HSE06@PBE gives ZrSnSSe3 [P3m1, #156] (+2% biaxial strain in the (0001) plane, other dimensions held) a computed energy gap of 1.26 eV.

DFT (PBEsol) gives Hf2Si4CGe5 [P3m1, #156] (remark: doubtful: it includes the strain energy of another functional's geometry) a formation energy of 0.29 eV/atom.

r2SCAN meta-GGA gives TaVN2 [P-6m2, #187] (at 3 GPa) a density of electronic states g(E) within roughly 0.2 eV on either side of the Fermi level of 0.060 states/eV per atom.

r2SCAN meta-GGA gives Mg2CrMoO8 [I-4m2, #119] (remark: doubtful) a mass density of 3.792 g/cc, an avg. NN distance rNN of 1.769 Å, a cell parameter a of 6.683 Å, a unit-cell parameter c of 6.365 Å and an average of the 8 shortest interatomic distances from the Mg site of 2.298 Å.

DFT (PBEsol) predicts that Mg2ZnO3 [I4/mmm, #139] (-0.8% biaxial strain in the (001) plane) has a directionally averaged hole effective mass (harmonic mean) of 0.814 mₑ, an E_strained − E_unstrained of 1.314 meV per atom and an average in-plane stress (σxx + σyy)/2 (tensile > 0) of -2.561 GPa.

DFT-LDA predicts that a 2D sheet of WRe2S6 has a computed energy gap of 0.35 eV.

DFT (PBEsol) predicts that ordered CuIn0.5Ga0.5O2 [P-3m1, #164] (-2.4% biaxial strain in the (0001) plane) has an E_strained − E_unstrained of 10.62 meV per atom and an average in-plane stress (σxx + σyy)/2 (tensile > 0) of -5.657 GPa.

r2SCAN meta-GGA gives HfSnGe4Si2O16 [Cm, #8] (-1% biaxial strain in the (100) plane) a computed Eg (direct) of 3.085 eV.